DFT results

## ZnHfF6 (space group Fm-3m)
HSE06+BSE results
binding energy of the lowest direct exciton: 3.252 eV
energy of the lowest bright exciton: 7.430 eV
refractive index at 589 nm with excitons: 1.511

## potassium cesium antimonide (CsK2Sb) (space group #225), -1% biaxial strain parallel to (001)
AM05 results
volume: 40.1 Å³/atom

## BeZn2CdTe4 (space group Pm)
HSE06 results
calculated smallest direct gap: 2.293 eV

## ScHfIrRh (space group F-43m)
mBEEF results
volume: 16.7 Å³/atom

## NaLi2AlF6 (space group R-3)
r2SCAN results
remark: without LO-TO splitting
highest zone-center phonon: 605 cm-1

## Zn4CuHf (space group #191)
MS2 results
density of states within about 0.2 eV of the Fermi level: 0.388 states/eV per atom

## SrBiAsO6 (space group P312), +2.4% biaxial strain in the (0001) plane
r2SCAN results
remark: without LO-TO splitting
highest zone-center phonon: 648 cm-1

## AuLiZr2 (space group #123)
MS-PBEl results
volume: 18.8 Å³/atom